We ran DFT-r2SCAN on the N-for-O substitution in amorphous In-Ga oxide with 1 In to every 1 Ga (charge 0, with N bonded to Ga at 1.89 Å, Ga at 1.92 Å, In at 2.11 Å) (remark: a learned potential made the glass) and found that its Bader charge on that N atom is -1.23 e. When nitrogen substituting for oxygen in amorphous InGaZnO<sub>4</sub> with a low density of 5.24 g/cm³ (charge 0, with N bonded to Ga at 1.87 Å, Ga at 1.93 Å, Zn at 1.97 Å) is calculated with DFT-r2SCAN (remark: a learned potential made the glass), the Bader charge on that N atom is -1.17 e. When N on O's site in amorphous In-Ga oxide (In:Ga = 2:1) (charge 0, with N bonded to In at 2.15 Å, In at 2.19 Å, In at 2.20 Å, In at 2.33 Å) is calculated with DFT-r2SCAN (remark: a learned potential made the glass), the Bader charge on that N atom is -1.17 e. When N_O in amorphous In-Ga-Zn-O (In:Ga:Zn = 5:1:3) (charge 0, with N bonded to Zn at 1.92 Å, Zn at 1.95 Å, In at 2.15 Å, In at 2.18 Å) is calculated with DFT-r2SCAN (remark: a learned potential made the glass), the Bader charge on that N atom is -1.33 e. We ran DFT-r2SCAN on N_O in amorphous In-Ga-Zn-O (In:Ga:Zn = 1:4:1) (charge 0, with N bonded to Zn at 1.96 Å, Ga at 1.99 Å, In at 2.40 Å) (remark: a learned potential made the glass) and found that its Bader charge on that N atom is -1.11 e. We ran DFT-r2SCAN on N_O in amorphous In-Ga-Zn-O (In:Ga:Zn = 2:2:1) (charge 0, with N bonded to Ga at 1.91 Å, Zn at 1.98 Å, In at 2.14 Å) (remark: a learned potential made the glass) and found that its Bader charge on that N atom is -1.14 e. When N_O in amorphous In-Ga-Zn-O (In:Ga:Zn = 1:1:4) (charge 0, with N bonded to Ga at 1.89 Å, Zn at 1.90 Å, Zn at 1.91 Å) is calculated with DFT-r2SCAN (remark: a learned potential made the glass), the Bader charge on that N atom is -1.14 e. We ran DFT-r2SCAN on N_O in amorphous In-Ga-Zn-O (In:Ga:Zn = 3:1:1) (charge 0, with N bonded to Ga at 1.91 Å, In at 2.10 Å, In at 2.22 Å) (remark: a learned potential made the glass) and found that its Bader charge on that N atom is -1.08 e. We ran DFT-r2SCAN on the N-for-O substitution in amorphous In-Zn oxide with 2 In to every 1 Zn (charge 0, with N bonded to Zn at 1.99 Å, Zn at 2.00 Å, In at 2.13 Å, In at 2.18 Å) (remark: a learned potential made the glass) and found that its Bader charge on that N atom is -1.29 e. We ran DFT-r2SCAN on N on O's site in amorphous Ga-Zn oxide (Ga:Zn = 5:1) (charge 0, with N bonded to Ga at 1.85 Å, Ga at 1.87 Å, Ga at 1.93 Å) (remark: a learned potential made the glass) and found that its Bader charge on that N atom is -1.21 e.